According to optPBE-vdW, Pd on the Ni site in ScRhNiZn (#216) (sublattice concentration 1/8) has a density of states within about 0.4 eV of the Fermi energy of 0.489 states/eV per atom.

At the r²SCAN+D3(BJ) level, a neutral vacant Se site (site 1 of 7) in V₂Pt₂SSe₇ (#6) (24-atom supercell, referenced to the pure elements) shows a defect formation energy of 1.70 eV.

According to HSE06 hybrid DFT, the (001) surface of LiVSi2O6 (C2/c) (9.9 Å film) has a calculated E_gap of 2.53 eV.

According to HSE06 hybrid DFT, Ge on the As site in Cs₂SrCdAs₂ (#115) (sublattice concentration 1/16) has a calculated largest E_g near the Fermi energy of 1.008 eV, a calculated energy gap between occupied and unoccupied states of 1.008 eV, a total spin magnetic moment of the cell of 1 Bohr magnetons and a largest local magnetic moment (spin contribution) of 0.495 Bohr magnetons.

According to SevenNet-0 (machine-learned potential), Mg₂RhIn (#63) has a mean atomic volume of 18.2 Å³/atom.

At the LAK level, BaMg₂AgGe (#107) shows a density of states within about 0.4 eV of the Fermi energy of 0.417 states/eV per atom.

At the GGA-PBEsol level, Y on the Zr site (4-fold site) in Zr₃TiO₈ (#42) (sublattice concentration 1/6) (remark: doubtful: it relaxed to a cell whose proportions differ from the given one's by over 8%) shows a total spin magnetic moment of the cell of 0.914 Bohr magnetons and a largest local magnetic moment (spin contribution) of 0.095 Bohr magnetons.

At the HISS level, Nb₆Mo₅Mn (001) (#71) (6.7 Å thick film) shows a calculated E_gap of 0.00 eV.

At the HSE06+D3(BJ) level, Sr substituting for Hf in 1T-HfTe2 (P-3m1) (1 in 9) shows a density of states within about 0.4 eV of the Fermi energy of 0.217 states/eV per atom.

At the r2SCAN meta-GGA level, BaAu₃Si (#107) shows an a-axis lattice constant of 4.713 Å, a unit-cell parameter c of 10.19 Å, a mass density of 11.09 g/cm^3, a mean distance to the closest neighbouring atom of 2.667 Å and a shortest interatomic contact of 2.465 Å.

According to r²SCAN+rVV10, As substituting for Se (site 2 of 5) in Cd7ZnSe5Te3 (Pm) (1 in 10) (remark: doubtful) has a total spin magnetic moment of the cell of 0.354 Bohr magnetons and a largest local magnetic moment (spin contribution) of 0.125 Bohr magnetons.

According to GGA-PBEsol, W on the Ti site in Sn₂TiO₄ (#135) (sublattice concentration 1/4) (remark: doubtful) has a total spin magnetic moment of the cell of 0.103 Bohr magnetons and a largest local magnetic moment (spin contribution) of 0.045 Bohr magnetons.